Ti₄CrN₅(110) slab (space group I4/mmm), 8.4 Å slab; r²SCAN (remark: not the ground state); electronic density of states near the Fermi level (within about 0.2 eV): 0.341 states/eV per atom; degree of spin polarisation around E_F: -19.23 %; largest atomic spin magnetic moment: 3.043 μ_B
Pd₅Au₆ (space group C2/m); r²SCAN; electronic density of states near the Fermi level (within about 0.4 eV): 0.697 states/eV per atom
MgTi2C (space group P63/mmc); vdW-DF3-opt2; calculated band gap: 0.0 eV
YNi₅B₂ (space group Immm); vdW-DF3-opt1; electronic density of states near the Fermi level (within about 0.4 eV): 0.515 states/eV per atom
LiNbO3-type zinc tin trioxide, oxygen-site bromine (BrO), sublattice concentration 1/24; PBEsol; calculated largest eigenvalue gap in the neighborhood of the Fermi level: 0.849 eV; calculated E_LUMO − E_HOMO: 0.000 eV [lab value: undoped ZnSnO3 (R3c): band gap 3.4 eV]
SrMn2Sb2 (space group P-3m1), Sn substituting for Sb, 1 in 12; r2SCAN+rVV10 (remark: doubtful); M_tot per cell: 0.333 μ_B; largest atomic spin magnetic moment: 4.355 μ_B
SrBPO₅ (strontium borophosphate) (space group P3₁); MS0; calculated largest eigenvalue gap in the neighborhood of the Fermi level: 6.369 eV; calculated E_LUMO − E_HOMO: 6.369 eV
Pd₅Ag(010) slab (space group Cmmm), 11.7 Å slab; EAM (force field); surface energy per unit area: 1.7 J/m^2
ordered Sn₀.₀₆₂₅Si₀.₄₃₇₅Ge₀.₅ (space group P3m1); HSE06; calculated largest eigenvalue gap in the neighborhood of the Fermi level: 0.745 eV; calculated E_LUMO − E_HOMO: 0.745 eV
B₅PAs₃Sb(112̄0) slab (space group R3m), 3.4 Å slab; LDA (remark: doubtful: it includes the strain energy of another functional's geometry); surface energy per unit area: 1.2 J/m^2
ScZn2BiO6 (space group R3), neutral Sc-on-Zn antisite (site 1 of 2), 40-atom cell; vdW-DF-C09; M_tot per cell: 0.926 μ_B; largest atomic spin magnetic moment: 0.152 μ_B
Hf₃S₄Te₂ (space group C2/m); rev-vdW-DF2; E_f: -1.5 eV per atom
TaNb7N12 (space group Pm); HSE06 (remark: doubtful: it includes the strain energy of another functional's geometry); mixing enthalpy with respect to Pnma Ta₂N₃ and Pnma Nb₂N₃: 1.483 meV atom⁻¹
TiRuSi(010) slab (space group Pnma), 7.9 Å slab; mTASK; workfunction: 4.1 eV
Ba₂CdBi₂ (space group Cmc2₁); r²SCAN; a-axis length: 5.029 Å; b-axis lattice constant: 18.74 Å; unit-cell parameter c: 8.560 Å
CuAl2O4 (space group Fd-3m), Be substituting for Cu, 1 in 4; r²SCAN; electronic density of states near the Fermi level (within about 0.4 eV): 0.286 states/eV per atom; degree of spin polarisation around E_F: -95.71 %; M_tot per cell: 3 μ_B; largest atomic spin magnetic moment: 0.722 μ_B
Ca₂Pt₂GaSn₃ (space group Cm), neutral gallium vacancy (VGa), relative to the pure elements, supercell of 32 atoms; PET-MAD-S 1.6 (machine-learned potential); defect formation energy: 1.1 eV
suredaite (PbSnS₃), (010) surface plane, 7.8 Å slab; optPBE-vdW (remark: doubtful: it includes the strain energy of another functional's geometry); surface energy per unit area: 0.4 J/m^2
Nb₂Ir₂In(100) slab (space group P4/mbm), 7.7 Å slab; PBEsol; electronic density of states near the Fermi level (within about 0.2 eV): 0.885 states/eV per atom
Ir2I5Br (space group Cm); r2SCAN+rVV10; E_f: -0.5 eV per atom
PtCu₂Al₂ (space group P3m1); MACE-MPA-0 (machine-learned potential); C44: 45.24 GPa; ν (Hill average): 0.312; longitudinal wave speed c_L in a polycrystal: 4.846 km/s; aggregate shear-wave velocity V_S: 2.530 km/s; Debye temperature (elastic): 341.1 K
SrPd₂Si₂ (space group I4/mmm); HSE06; calculated band gap: 0.0 eV
CaPd₄Au₈ (space group C2/m), neutral gold vacancy (VAu) (14-fold site), 26 atoms/cell; r2SCAN+rVV10; electronic density of states near the Fermi level (within about 0.4 eV): 0.389 states/eV per atom
Sr₂NiZn₃Ga₄ (space group C222), gallium-site lead (PbGa) (site 1 of 3), sublattice concentration 1/12; N12 (remark: doubtful: it includes the strain energy of another functional's geometry); energy of substitution: 0.6 eV